DFT results

B3LYP-D4/C-PCM run on the second intermediate in the aqueous cleavage of the Si-O bond of Si(NHSiH3)(OSiH3)(OH)-OSiH3 (a cluster model of silicon oxynitride) by H3PO4, 3 further explicit waters, etchant at 1 mol/L, associative path; at this point: adduct finished: Si–O distance to the leaving group = 1.922 Å
PBEsol ΔSCF on r2SCAN+rVV10 geometries run on α-cristobalite SiO2(101) slab with single (Q3) silanols at a coverage of 4.9 nm⁻², Ti atom (bonded to 4 Br, and to O of the surface) of intact adsorbed TiBr4, 0.61 nm⁻² coverage (remark: its lab check passed, but had no case like this; its calibration, in a metal, may not carry over; less sure for a transition metal in a compound) finished: binding energy Eb of the titanium 2p3/2 level with respect to the vacuum level of the surface without adsorbates (calibrated to one measured line) = 463.11 eV